We ran HSE06 on r²SCAN geometries on a Zn atom (bonded to 4 O; 3.53 Å from the defect) at interstitial H (charge -1; as H on metal; nearest metals Zn at 1.6 Å, Ga at 1.7 Å, Zn at 3.0 Å, Zn at 3.2 Å and Ga at 3.3 Å) in a-InGaZnO4 (remark: such values missed their lab check; a learned potential made the glass; usually not the lowest form at this charge) and found that its quadrupole coupling C_Q of ⁶⁷Zn is 34.9 MHz.

We ran r²SCAN with semicore states on a Zn atom (bonded to 4 O at 1.87 to 2.07 Å) in amorphous oxide of In and Zn in the atomic ratio 1:3 (pristine, quenched model 4) (remark: such values missed their lab check; a learned potential made the glass) and found that its quadrupole coupling C_Q of ⁶⁷Zn is -21.7 MHz.

When a Zn atom (bonded to 3 O; to 4 O without the defect; 1.57 Å from the defect) at an O vacancy holding one H (charge -1; as H on metal; the missing O was bonded to 1 Ga and 2 Zn; nearest metals Zn at 1.6 Å, Ga at 1.6 Å, Zn at 2.2 Å, Zn at 2.6 Å and In at 3.3 Å) in amorphous In-Ga-Zn oxide (In:Ga:Zn = 2:1:1) is calculated with DFT-r2SCAN (remark: such values missed their lab check; a learned potential made the glass; the structure isn't a minimum in HSE06; it may ionize in a larger cell; metals trap two of the electrons, and in HSE06 such forms are almost never as stable as charge +1), the quadrupole coupling C_Q of ⁶⁷Zn is 29.3 MHz and the field-gradient asymmetry η is 0.67.

When a Zn atom (bonded to 4 O at 1.92 to 2.08 Å) in a-InGaZnO (In:Ga:Zn = 1:1:4) (pristine, quenched model 1) is calculated with r²SCAN with semicore states (remark: such values missed their lab check; a learned potential made the glass), the quadrupole coupling C_Q of ⁶⁷Zn is 27.9 MHz.